Computed values

InGaZnO4 with an amorphous structure, Ga atom (neighbours O at 1.77, 1.79 and 1.88 Å; nearest metal Zn at 2.94 Å; 1.78 Å from the defect) at an O vacancy (charge +1; the missing O was bonded to 2 Ga and 1 Zn; nearest metals Ga at 1.8 Å, Ga at 1.8 Å, Zn at 2.4 Å, Ga at 3.9 Å and In at 3.9 Å) by DFT-r2SCAN (remark: not checked against measurements; a learned potential made the glass; this method's Ga and In couplings were 30 to 70% too small in two measured radicals; the isotropic part lacks core polarization; this form is never the stable one in HSE06) => A_iso(⁶⁹Ga) 578 MHz, ⁶⁹Ga hyperfine tensor eigenvalue closest to zero 527 MHz, ⁶⁹Ga HFC tensor principal value of intermediate magnitude 531 MHz, largest-magnitude principal value of the ⁶⁹Ga hyperfine tensor 675 MHz
amorphous gallium-zinc oxide (2:1 Ga:Zn), Ga atom (neighbours O at 1.79, 1.82, 1.86 and 1.88 Å; nearest metal Ga at 3.10 Å; 4.55 Å from the defect) at an O vacancy (charge +1; the missing O was bonded to 2 Ga and 2 Zn; nearest metals Ga at 1.8 Å, Zn at 2.1 Å, Ga at 2.4 Å, Zn at 2.5 Å and Ga at 3.4 Å) by HSE06 on r²SCAN geometries (remark: not checked against measurements; a learned potential made the glass; this method's Ga and In couplings were 30 to 70% too small in two measured radicals; the isotropic part lacks core polarization; this form is never the stable one in HSE06) => A_iso(⁶⁹Ga) 58.0 MHz, ⁶⁹Ga hyperfine tensor eigenvalue closest to zero 55.1 MHz, ⁶⁹Ga HFC tensor principal value of intermediate magnitude 55.4 MHz, largest-magnitude principal value of the ⁶⁹Ga hyperfine tensor 63.6 MHz
amorphous In-Ga-Zn oxide (In:Ga:Zn = 1:1:2), Ga atom (neighbours O at 1.84, 1.87, 1.88 and 1.92 Å; H at 1.96 Å; nearest metal Ga at 2.80 Å; 1.96 Å from the defect) at interstitial H (charge 0; as H on metal; nearest metals Zn at 1.7 Å, Ga at 2.0 Å, Zn at 2.3 Å, Ga at 2.5 Å and Ga at 3.4 Å) by HSE06 on r²SCAN geometries (remark: a learned potential made the glass; the structure isn't a minimum in HSE06; this method's Ga and In couplings were 30 to 70% too small in two measured radicals; the isotropic part lacks core polarization; this form is never the stable one in HSE06) => A_iso(⁶⁹Ga) -162 MHz, ⁶⁹Ga hyperfine tensor eigenvalue closest to zero -147 MHz, ⁶⁹Ga HFC tensor principal value of intermediate magnitude -166 MHz, largest-magnitude principal value of the ⁶⁹Ga hyperfine tensor -172 MHz
amorphous Ga2O3, Ga atom (neighbours O at 1.85, 1.88 and 1.89 Å; H at 2.06 Å; nearest metal Ga at 2.71 Å; 1.79 Å from the defect) with the most spin in its sphere at an O vacancy holding one H (charge 0; as H on metal; the missing O was bonded to 3 Ga; nearest metals Ga at 1.6 Å, Ga at 1.8 Å, Ga at 2.0 Å, Ga at 3.2 Å and Ga at 3.4 Å) by LAK on r²SCAN geometries (remark: not checked against measurements; a learned potential made the glass; the isotropic part lacks core polarization; this form is never the stable one in HSE06) => A_iso(⁶⁹Ga) 1255 MHz, ⁶⁹Ga hyperfine tensor eigenvalue closest to zero 1208 MHz, ⁶⁹Ga HFC tensor principal value of intermediate magnitude 1208 MHz, largest-magnitude principal value of the ⁶⁹Ga hyperfine tensor 1350 MHz
amorphous gallium-zinc oxide (1:1 Ga:Zn), Ga atom (neighbours O at 1.88, 1.88 and 1.89 Å; nearest metal Zn at 2.94 Å; 1.81 Å from the defect) with the most spin in its sphere at an O vacancy (charge +1; the missing O was bonded to 2 Ga and 1 Zn; nearest metals Ga at 1.8 Å, Zn at 2.5 Å, Ga at 2.7 Å, Zn at 3.6 Å and Ga at 3.7 Å) by LAK on r²SCAN geometries (remark: not checked against measurements; a learned potential made the glass; the isotropic part lacks core polarization; this form is never the stable one in HSE06) => A_iso(⁶⁹Ga) 3550 MHz, ⁶⁹Ga hyperfine tensor eigenvalue closest to zero 3466 MHz, ⁶⁹Ga HFC tensor principal value of intermediate magnitude 3467 MHz, largest-magnitude principal value of the ⁶⁹Ga hyperfine tensor 3715 MHz
amorphous gallium-zinc oxide (5:1 Ga:Zn), Ga atom (neighbours O at 1.89, 1.89, 1.91 and 1.93 Å; nearest metal Ga at 3.03 Å; 4.75 Å from the defect) at an O vacancy (charge +1; the missing O was bonded to 2 Ga and 1 Zn; nearest metals Ga at 1.7 Å, Ga at 2.5 Å, Zn at 2.8 Å, Ga at 3.4 Å and Ga at 3.6 Å) by HSE06 on r²SCAN geometries (remark: not checked against measurements; a learned potential made the glass; it may ionize in a larger cell; this method's Ga and In couplings were 30 to 70% too small in two measured radicals; the isotropic part lacks core polarization; this form is never the stable one in HSE06) => A_iso(⁶⁹Ga) 717 MHz, ⁶⁹Ga hyperfine tensor eigenvalue closest to zero 690 MHz, ⁶⁹Ga HFC tensor principal value of intermediate magnitude 694 MHz, largest-magnitude principal value of the ⁶⁹Ga hyperfine tensor 769 MHz
amorphous indium-gallium oxide (1:5 In:Ga), Ga atom (neighbours O at 1.88, 1.89, 1.97 and 2.02 Å; H at 1.68 Å; nearest metal Ga at 2.96 Å; 1.68 Å from the defect) at an O vacancy holding two H (charge +1; as two H on metals; the missing O was bonded to 1 In and 3 Ga; nearest metals Ga at 2.1 Å, Ga at 2.3 Å, In at 2.3 Å, Ga at 2.9 Å and In at 3.6 Å) by HSE06 on r²SCAN geometries (remark: a learned potential made the glass; the structure isn't a minimum in HSE06; this method's Ga and In couplings were 30 to 70% too small in two measured radicals; the isotropic part lacks core polarization; this form is never the stable one in HSE06) => A_iso(⁶⁹Ga) 27.0 MHz, ⁶⁹Ga hyperfine tensor eigenvalue closest to zero 23.0 MHz, ⁶⁹Ga HFC tensor principal value of intermediate magnitude 24.4 MHz, largest-magnitude principal value of the ⁶⁹Ga hyperfine tensor 33.6 MHz
amorphous Ga-Zn oxide (Ga:Zn = 1:2), Ga atom (neighbours O at 1.81, 1.84 and 1.99 Å; nearest metal Zn at 2.68 Å; 1.67 Å from the defect) with the most spin in its sphere at an O vacancy holding one H (charge 0; as H on metal; the missing O was bonded to 3 Ga; nearest metals Ga at 1.7 Å, Ga at 1.9 Å, Ga at 2.1 Å, Zn at 2.6 Å and Zn at 3.4 Å) by LAK on r²SCAN geometries (remark: not checked against measurements; a learned potential made the glass; it may ionize in a larger cell; the isotropic part lacks core polarization; this form is never the stable one in HSE06) => A_iso(⁶⁹Ga) 2227 MHz, ⁶⁹Ga hyperfine tensor eigenvalue closest to zero 2152 MHz, ⁶⁹Ga HFC tensor principal value of intermediate magnitude 2156 MHz, largest-magnitude principal value of the ⁶⁹Ga hyperfine tensor 2373 MHz
amorphous mixed oxide of indium, gallium and zinc in the atomic proportions 1:2:1, Ga atom (neighbours O at 1.87, 1.88, 1.89, 1.94 and 2.11 Å; nearest metal Ga at 2.92 Å; 3.05 Å from the defect) at interstitial H (charge 0; as H on metal; nearest metals Ga at 1.7 Å, Ga at 2.7 Å, In at 2.9 Å, Ga at 3.0 Å and Ga at 3.1 Å) by LAK on r²SCAN geometries (remark: a learned potential made the glass; the isotropic part lacks core polarization; this form is never the stable one in HSE06) => A_iso(⁶⁹Ga) -12.1 MHz, ⁶⁹Ga hyperfine tensor eigenvalue closest to zero -10.6 MHz, ⁶⁹Ga HFC tensor principal value of intermediate magnitude -12.5 MHz, largest-magnitude principal value of the ⁶⁹Ga hyperfine tensor -13.2 MHz
amorphous mixed oxide of indium, gallium and zinc in the atomic proportions 1:4:1, Ga atom (neighbours O at 1.81, 1.83 and 1.88 Å; nearest metal Zn at 2.96 Å; 2.09 Å from the defect) with the most spin in its sphere at interstitial H (charge 0; as a hydroxyl; nearest metals Ga at 2.1 Å, Ga at 2.4 Å, Zn at 2.4 Å, Ga at 2.6 Å and Ga at 3.3 Å) by LAK on r²SCAN geometries (remark: not checked against measurements; a learned potential made the glass; it may ionize in a larger cell; the isotropic part lacks core polarization; this form is never the stable one in HSE06) => A_iso(⁶⁹Ga) 2180 MHz, ⁶⁹Ga hyperfine tensor eigenvalue closest to zero 2098 MHz, ⁶⁹Ga HFC tensor principal value of intermediate magnitude 2101 MHz, largest-magnitude principal value of the ⁶⁹Ga hyperfine tensor 2340 MHz
amorphous mixed oxide of indium, gallium and zinc in the atomic proportions 1:3:2, Ga atom (neighbours O at 1.83, 1.84, 1.85 and 1.87 Å; nearest metal Ga at 3.04 Å; 4.5 Å from the defect) at an O vacancy (charge +1; the missing O was bonded to 2 In and 1 Ga; nearest metals In at 1.6 Å, In at 2.3 Å, Ga at 2.8 Å, Zn at 3.3 Å and Ga at 3.4 Å) by LAK on r²SCAN geometries (remark: not checked against measurements; a learned potential made the glass; the isotropic part lacks core polarization; this form is never the stable one in HSE06) => A_iso(⁶⁹Ga) 49.1 MHz, ⁶⁹Ga hyperfine tensor eigenvalue closest to zero 46.5 MHz, ⁶⁹Ga HFC tensor principal value of intermediate magnitude 46.8 MHz, largest-magnitude principal value of the ⁶⁹Ga hyperfine tensor 54.0 MHz
amorphous In-Ga-Zn oxide (In:Ga:Zn = 1:3:6), Ga atom (neighbours O at 1.78, 1.80 and 1.86 Å; nearest metal Zn at 2.88 Å; 1.83 Å from the defect) at an O vacancy (charge +1; the missing O was bonded to 1 Ga and 3 Zn; nearest metals Ga at 1.8 Å, Zn at 1.9 Å, Zn at 2.1 Å, Zn at 2.6 Å and Ga at 3.1 Å) by DFT-r2SCAN (remark: not checked against measurements; a learned potential made the glass; this method's Ga and In couplings were 30 to 70% too small in two measured radicals; the isotropic part lacks core polarization; this form is never the stable one in HSE06) => A_iso(⁶⁹Ga) 578 MHz, ⁶⁹Ga hyperfine tensor eigenvalue closest to zero 534 MHz, ⁶⁹Ga HFC tensor principal value of intermediate magnitude 543 MHz, largest-magnitude principal value of the ⁶⁹Ga hyperfine tensor 658 MHz